When Ti_Zr in monoclinic zirconium dioxide (charge -1, spin 1/2, about C1 symmetry, nucleus: Zr with 7 O at 2.06 to 2.29 Å, 3.43 Å from the atom with the most spin) is calculated with DD-PBE0 on HSE06 geometries (remark: hardly checked against measurements for such a metal; the isotropic part lacks core polarization), the axial ⁹¹Zr hyperfine coupling b (A∥ = a + 2b) is -0.29 MHz.
When La_Zr–Si_Hf in ordered Hf0.5Zr0.5O2 in Pc (polar orthorhombic phase, Hf and Zr in alternate (001) planes, charge 0, spin 1/2, about C1 symmetry, nucleus: Zr with 7 O at 2.03 to 2.41 Å, 2.05 Å from the atom with the most spin) is calculated with DD-PBE0 on HSE06 geometries (remark: a lower, rearranged state exists; the isotropic part lacks core polarization), the axial ⁹¹Zr hyperfine coupling b (A∥ = a + 2b) is -0.61 MHz.